amorphous In-Ga-O with In:Ga = 1:2, Ga atom (neighbours O at 1.85, 1.93, 1.97 and 1.98 Å; nearest metal Ga at 2.68 Å; 2.09 Å from the defect) at an O vacancy holding one H (charge 0; as H on metal; the missing O was bonded to 4 Ga; nearest metals Ga at 1.7 Å, Ga at 2.0 Å, Ga at 2.1 Å, Ga at 2.1 Å and Ga at 3.3 Å)
functional: HSE06 on r²SCAN geometries
remark: not checked against measurements; a learned potential made the glass; this method's Ga and In couplings were 30 to 70% too small in two measured radicals; the isotropic part lacks core polarization; this form is never the stable one in HSE06
isotropic ⁶⁹Ga hyperfine coupling: 807 MHz
principal ⁶⁹Ga hyperfine value (smallest in size): 760 MHz
principal ⁶⁹Ga hyperfine value (middle in size): 763 MHz
principal ⁶⁹Ga hyperfine value (largest in size): 897 MHz

amorphous Ga-Zn-O with Ga:Zn = 5:1, Ga atom (neighbours O at 1.87, 1.89, 1.99, 2.04 and 2.09 Å; nearest metal Ga at 2.80 Å; 2.22 Å from the defect) at an O vacancy holding two H (charge +1; as two H on metals; the missing O was bonded to 2 Ga and 1 Zn; nearest metals Ga at 1.8 Å, Ga at 2.2 Å, Zn at 2.3 Å, Ga at 2.9 Å and Ga at 3.2 Å)
functional: LAK on r²SCAN geometries
remark: a learned potential made the glass; the structure isn't a minimum in HSE06; the isotropic part lacks core polarization; this form is never the stable one in HSE06
isotropic ⁶⁹Ga hyperfine coupling: -16.6 MHz
principal ⁶⁹Ga hyperfine value (smallest in size): -13.3 MHz
principal ⁶⁹Ga hyperfine value (middle in size): -17.7 MHz
principal ⁶⁹Ga hyperfine value (largest in size): -18.7 MHz

a-InGaZnO (In:Ga:Zn = 1:3:6), Ga atom (neighbours O at 1.87, 1.89, 1.95 and 2.00 Å; nearest metal Ga at 2.68 Å; 3.56 Å from the defect) at an O vacancy holding one H (charge 0; as H on metal; the missing O was bonded to 1 Ga and 3 Zn; nearest metals Zn at 1.5 Å, Ga at 2.0 Å, Zn at 2.5 Å, Ga at 3.1 Å and Zn at 3.1 Å)
functional: HSE06 on r²SCAN geometries
remark: not checked against measurements; a learned potential made the glass; this method's Ga and In couplings were 30 to 70% too small in two measured radicals; the isotropic part lacks core polarization; this form is never the stable one in HSE06
isotropic ⁶⁹Ga hyperfine coupling: 355 MHz
principal ⁶⁹Ga hyperfine value (smallest in size): 322 MHz
principal ⁶⁹Ga hyperfine value (middle in size): 324 MHz
principal ⁶⁹Ga hyperfine value (largest in size): 420 MHz

amorphous InGaZnO4 generated with a cooling rate of 3 K/ps, Ga atom (neighbours O at 1.81, 1.93, 1.99 and 2.32 Å; H at 1.68 Å; nearest metal Zn at 3.10 Å; 1.68 Å from the defect) at an O vacancy holding one H (charge 0; as H on metal; the missing O was bonded to 3 Ga; nearest metals Ga at 1.7 Å, Ga at 1.9 Å, Ga at 2.2 Å, Ga at 3.0 Å and Zn at 3.4 Å)
functional: HSE06 on r²SCAN geometries
remark: not checked against measurements; a learned potential made the glass; this method's Ga and In couplings were 30 to 70% too small in two measured radicals; the isotropic part lacks core polarization; this form is never the stable one in HSE06
isotropic ⁶⁹Ga hyperfine coupling: 481 MHz
principal ⁶⁹Ga hyperfine value (smallest in size): 452 MHz
principal ⁶⁹Ga hyperfine value (middle in size): 452 MHz
principal ⁶⁹Ga hyperfine value (largest in size): 539 MHz

amorphous Ga-Zn-O with Ga:Zn = 2:1, Ga atom (neighbours O at 1.86, 1.87, 1.87 and 1.88 Å; nearest metal Zn at 2.83 Å; 4.24 Å from the defect) at an O vacancy holding one H (charge 0; as H on metal; the missing O was bonded to 2 Ga and 1 Zn; nearest metals Zn at 1.7 Å, Ga at 1.8 Å, Ga at 2.2 Å, Zn at 3.8 Å and Zn at 3.8 Å)
functional: LAK on r²SCAN geometries
remark: not checked against measurements; a learned potential made the glass; the structure isn't a minimum in HSE06; it may ionize in a larger cell; the isotropic part lacks core polarization; this form is never the stable one in HSE06
isotropic ⁶⁹Ga hyperfine coupling: 133 MHz
principal ⁶⁹Ga hyperfine value (smallest in size): 130 MHz
principal ⁶⁹Ga hyperfine value (middle in size): 130 MHz
principal ⁶⁹Ga hyperfine value (largest in size): 140 MHz

a-InGaZnO (In:Ga:Zn = 1:1:2), Ga atom (neighbours O at 1.84, 1.84, 1.88 and 2.11 Å; H at 1.90 Å; nearest metal Zn at 2.94 Å; 1.9 Å from the defect) at an O vacancy holding one H (charge 0; as H on metal; the missing O was bonded to 1 In, 1 Ga and 2 Zn; nearest metals In at 1.6 Å, Zn at 2.3 Å, Zn at 2.4 Å, Ga at 2.4 Å and Ga at 3.5 Å)
functional: r²SCAN
remark: not checked against measurements; a learned potential made the glass; this method's Ga and In couplings were 30 to 70% too small in two measured radicals; the isotropic part lacks core polarization; this form is never the stable one in HSE06
isotropic ⁶⁹Ga hyperfine coupling: 94.0 MHz
principal ⁶⁹Ga hyperfine value (smallest in size): 79.0 MHz
principal ⁶⁹Ga hyperfine value (middle in size): 81.0 MHz
principal ⁶⁹Ga hyperfine value (largest in size): 121 MHz

a-InGaZnO (In:Ga:Zn = 1:3:2), Ga atom (neighbours O at 1.82, 1.85 and 1.86 Å; nearest metal Ga at 3.04 Å; 1.83 Å from the defect) with the most spin in its sphere at an O vacancy with one H 3.6 Å away (charge 0; as H on metal; the missing O was bonded to 1 Ga and 3 Zn; the metals nearest to the vacant site are Zn at 1.4 Å, Ga at 1.8 Å, Ga at 3.2 Å, Zn at 3.4 Å and Ga at 3.6 Å)
functional: r²SCAN
remark: not checked against measurements; a learned potential made the glass; this method's Ga and In couplings were 30 to 70% too small in two measured radicals; the isotropic part lacks core polarization; this form is never the stable one in HSE06
isotropic ⁶⁹Ga hyperfine coupling: 1575 MHz
principal ⁶⁹Ga hyperfine value (smallest in size): 1506 MHz
principal ⁶⁹Ga hyperfine value (middle in size): 1510 MHz
principal ⁶⁹Ga hyperfine value (largest in size): 1709 MHz

a-InGaZnO (In:Ga:Zn = 1:1:4), metal with the most spin at an O vacancy holding one H (charge 0; with one electron trapped on metals)
functional: LAK on r²SCAN geometries
remark: not checked against measurements; a learned potential made the glass; the isotropic part lacks core polarization; such forms are almost never the stable ones; some sites may ionize in a larger cell; some sites have a separate and much higher structure than the next lower charge's
isotropic ⁶⁹Ga hyperfine coupling (highest of 5 sites where that is Ga): 2938 MHz
scatter (1σ) of the isotropic ⁶⁹Ga hyperfine coupling (over 5 sites where that is Ga): 655 MHz

amorphous Ga-Zn-O with Ga:Zn = 1:1, Ga atom (neighbours O at 1.79, 1.85 and 1.87 Å; H at 1.64 Å; nearest metal Zn at 3.01 Å; 1.64 Å from the defect) at an O vacancy holding one H (charge 0; as H on metal; the missing O was bonded to 2 Ga and 1 Zn; nearest metals Ga at 1.7 Å, Ga at 1.9 Å, Zn at 2.3 Å, Zn at 3.0 Å and Zn at 3.3 Å)
functional: LAK on r²SCAN geometries
remark: not checked against measurements; a learned potential made the glass; it may ionize in a larger cell; the isotropic part lacks core polarization; this form is never the stable one in HSE06
isotropic ⁶⁹Ga hyperfine coupling: 639 MHz
principal ⁶⁹Ga hyperfine value (smallest in size): 608 MHz
principal ⁶⁹Ga hyperfine value (middle in size): 609 MHz
principal ⁶⁹Ga hyperfine value (largest in size): 701 MHz

a-InGaZnO (In:Ga:Zn = 1:4:1), Ga atom (neighbours O at 1.90, 1.92, 1.97 and 2.07 Å; nearest metal In at 3.11 Å; 1.79 Å from the defect) with the most spin in its sphere at an O vacancy (charge +1; the missing O was bonded to 3 Ga; nearest metals Ga at 1.8 Å, Ga at 2.1 Å, Ga at 3.0 Å, Zn at 3.1 Å and Ga at 3.5 Å)
functional: HSE06 on r²SCAN geometries
remark: not checked against measurements; a learned potential made the glass; this method's Ga and In couplings were 30 to 70% too small in two measured radicals; the isotropic part lacks core polarization; this form is never the stable one in HSE06
isotropic ⁶⁹Ga hyperfine coupling: 2544 MHz
principal ⁶⁹Ga hyperfine value (smallest in size): 2476 MHz
principal ⁶⁹Ga hyperfine value (middle in size): 2477 MHz
principal ⁶⁹Ga hyperfine value (largest in size): 2679 MHz

amorphous In-Ga-O with In:Ga = 1:1, Ga atom (neighbours O at 1.84 and 1.92 Å; H at 1.63 Å; nearest metal In at 2.88 Å; 1.63 Å from the defect) with the most spin in its sphere at an O vacancy holding one H (charge 0; as H on metal; the missing O was bonded to 3 In and 1 Ga; nearest metals Ga at 1.7 Å, In at 2.2 Å, In at 2.7 Å, In at 2.8 Å and Ga at 3.5 Å)
functional: LAK on r²SCAN geometries
remark: not checked against measurements; a learned potential made the glass; the isotropic part lacks core polarization; this form is never the stable one in HSE06
isotropic ⁶⁹Ga hyperfine coupling: 2342 MHz
principal ⁶⁹Ga hyperfine value (smallest in size): 2257 MHz
principal ⁶⁹Ga hyperfine value (middle in size): 2262 MHz
principal ⁶⁹Ga hyperfine value (largest in size): 2508 MHz